| crystal | case | method | remark | ionization energy shift with respect to the bare film (referenced to the bulk band edge, average of both faces) [eV] |
|---|---|---|---|---|
| free-standing (-111) slab of monoclinic (P21/c) HfO2 with 5 cation layers | H2O adsorbed on both faces, 5 per 44 Å² on each | one-shot HSE06 on r2SCAN+rVV10 orbitals and geometries | not checked against measurements; some molecules are loosely bound and turn easily; sensitive to the arrangement of H | -0.74 |